Computed values

With GGA-PBEsol, we obtain for InRh2Pu2 (P4/mbm, tetragonal) (uniaxial strain ∥ [100]: +0.8%) a total magnetic moment per atom of 1.96 μ_B/atom.
Calculations on Tl2IrAsO8 (Cmmm, orthorhombic) with LAK yield a total magnetic moment per atom of 0.16 μ_B/atom.
With HSE06, we obtain for Rb2FeF5 (P4/mmm) (-3% uniaxial strain along [001]) a total magnetic moment per atom of 0.00 μ_B/atom.
With HSEsol, we obtain for CmPd3 (Pm-3m, cubic) (uniaxial strain ∥ [110]: +3%) a total magnetic moment per atom of 0.00 μ_B/atom.
With r²SCAN, we obtain for Ag4Ni3Ir (R3m, rhombohedral) a total magnetic moment per atom of 0.33 μ_B/atom.
Calculations on NiLuO3 (Pnma, orthorhombic) (strained +4.5% in shear between [010] and [100]) with r²SCAN yield a total magnetic moment per atom of 0.20 μ_B/atom.
Calculations on FeRuSrO6 (P312, trigonal) with revTPSS yield a total magnetic moment per atom of 0.50 μ_B/atom.
With mBEEF, we obtain for Co2FeNb3Ti6 (Cmmm, orthorhombic) a total magnetic moment per atom of 0.12 μ_B/atom.
With HSE06, we obtain for PuNaCO5 (P6_3/mmc, hexagonal) (+3.6% (11-20) biaxial strain) a total magnetic moment per atom of 0.38 μ_B/atom.
Calculations on Heusler FeCo2Si (uniaxial strain ∥ [111]: -1.5%) with MGGAC yield a total magnetic moment per atom of 1.50 μ_B/atom. Experiment gives unstrained FeCo2Si (Fm-3m) a saturation moment per atom of 1.49 μB (bulk).
Calculations on MoFe2Pt3 (P4/mmm) with BLYP yield a total magnetic moment per atom of 1.09 μ_B/atom.
With LAK, we obtain for SnCrSrBaO6 (F-43m, cubic) a total magnetic moment per atom of 0.20 μ_B/atom.